Calculated properties

| compound | symmetry | system | method | remark | result | lab value |
|---|---|---|---|---|---|---|
| ordered Al₀.₅Ga₀.₅P | P-4m2, No. 115 | - | PBEsol on HSE06 bands with spin–orbit coupling | doubtful | μe,ab (300 K) 184.2 cm²/Vs; c-axis hole mobility at 300 K 128.5 cm²/Vs | - |
| 2H-SiC | P63mc | at 10 GPa | PBEsol on HSE06 bands with spin–orbit coupling | doubtful | μe,ab (300 K) 1394 cm²/Vs | SiC (4H, P63mc): electron mobility 1000 cm²/(V s) (in the basal plane, 298 K, low doping) |